Computed values

With DFT (PBE), we obtain for Nb4C3N (No. 221) an E_form of -0.72 eV/atom.
With LAK, we obtain for Ba3HfSn2O9 (Cmmm) (remark: doubtful) a harmonic average of the effective mass of holes over crystal directions of 1.169 m_0.